DFT results

Within rVV10, C₅H₅Cl₃Ti (P2₁/m) (pressure: 1 GPa) is found to have a calculated electronic band gap of 2.34 eV.

Within r2SCAN meta-GGA, Na₂PdNiO₄ (P2/m) (up-up-down spin configuration) is found to have a highest spin magnetic moment among all atomic sites of 1.621 μ_B and an energy relative to the FM-initialized state of 1.893 meV per Ni atom.

Within r2SCAN meta-GGA, Sc₂InGa₂N₅ (R3m) is found to have an average volume per atom of 10.9 Å³ per atom.

Within HSE06 hybrid DFT, ordered In₀.₆Ga₀.₄P (P4/mmm) (remark: doubtful: it includes the strain energy of another functional's geometry) is found to have a formation enthalpy of 0.12 eV atom⁻¹.

barium ruthenate (BaRuO₃) (P2₁/m) was studied in r2SCAN meta-GGA, where its compression modulus equals 130 GPa.

Within r2SCAN+D3(BJ), TiSnS2Se2 (Cm) is found to have a lattice parameter a of 13.57 angstrom, a b-axis lattice constant of 3.586 angstrom, a c of 6.413 angstrom, a theoretical density of 4.676 g cm⁻³, an average distance from each atom to its closest neighbor of 2.512 angstrom and a lattice parameter β (conventional cell) of 117.8 °.

Ta₇Mo (I4/mmm) was studied in PET-OMat-S (machine-learned potential), where its average volume per atom equals 17.9 Å³ per atom.

Within r2SCAN+rVV10, RuNiCoGa (F-43m) is found to have an average volume per atom of 12.1 Å³ per atom.

C40 CrSi2 (P6222) (-0.75% biaxial strain in the (0001) plane) was studied in WC, where its strain energy equals 1.954 meV per atom and its direction-averaged in-plane stress σip (positive for tension) equals -3.421 GPa.

GdAg₂In (Pm-3m) was studied in DFT (PBEsol), where its theoretical density equals 9.507 g cm⁻³, its average distance from each atom to its closest neighbor equals 2.947 angstrom and its lattice parameter a equals 6.985 angstrom.

Fe₂Co₂Pt₅Au₃ (Cm) was studied in r2SCAN meta-GGA, where its net magnetic moment μ equals 1.09 μB/atom.

copper aluminum diselenide (CuAlSe₂) (Cm) (in the CuAlS₂ lattice) was studied in DFT (PBEsol), where its density of states within about 0.2 eV of the Fermi energy equals 0.086 states/eV per atom.